DFT results

## AlIn₅P₂Sb₄ in P3m1, trigonal
GGA-PBE results
density: 4.992 g/cm³
mean distance to the nearest neighbour: 2.686 Å
lattice constant a: 4.477 Å
lattice constant c: 22.04 Å
mean distance from the P site to its 4 nearest neighbours: 2.621 Å

## Bi2Sb2S3Se3 in R3m, at 2 GPa
HSE03 results
calculated smallest direct gap: 0.435 eV